DFT results

Pb1 Si1 Sn2 (P3m1), on the lattice of Sn2GeSi
functional: HSE03
calculated bandgap: 0.0 eV